PBEsol predicts that PdPtNi2Ge2 [No. 99] has a volume of 13 Å³ per atom.